Computed values

Calculations on the (001) surface of Ag2Se (space group P212121) (ending in Se over Ag) with r2SCAN yield a workfunction of 5.1 eV. Calculations on the (100) surface of Mg6Bi2PN (space group Fm-3m) (ending in half a plane of Bi over Mg) with r2SCAN yield a workfunction of 3.9 eV. With r2SCAN, we obtain for the (10-11) hexagonal Ba4Al5 surface (space group P63/mmc, #194) (Ba-terminated, with Ba beneath) a workfunction of 2.2 eV. Calculations on the (301) surface of Ca8Sb5Te (space group I-4) (ending in CaSb2 over 2 Ca) with r2SCAN+rVV10 yield a workfunction of 4.2 eV. With r2SCAN, we obtain for the (100) surface of CuAuAl4 (space group P4/mmm) (ending in half a plane of CuAl2 over AuAl2) a workfunction of 4.4 eV. Calculations on the (110) beta′-AgZn surface (space group Pm-3m, #221) (AgZn-terminated, with AgZn beneath) with r2SCAN yield a workfunction of 4.7 eV. With r2SCAN, we obtain for the (101) orthorhombic LaMg4Co surface (space group Pmma, #51) (terminated by half a layer of Mg, with La beneath) a workfunction of 3.1 eV. With r2SCAN, we obtain for the (001) monoclinic FeNi2 surface (space group C2/m, #12) (terminated by half a layer of Ni, with Fe beneath) a workfunction of 4.2 eV. With r2SCAN, we obtain for the (101) tetragonal Ba2PdO2F2 surface (space group I4/mmm, #139) (PdO-terminated, with F beneath) a workfunction of 5.0 eV. With r2SCAN, we obtain for the (311) cubic Sr2YbReO6 surface (space group Fm-3m, #225) (Yb-terminated, with O beneath) a workfunction of 1.9 eV. With r2SCAN, we obtain for the (001) tetragonal Sr2NiPt3Al4 surface (space group P-4m2, #115) (Al-terminated, with NiPt beneath) a workfunction of 4.3 eV. With r2SCAN, we obtain for the (0001) surface of Y8SiSe4S3 (space group R-3m) (ending in 4 Se over 4 Y) a workfunction of 5.6 eV.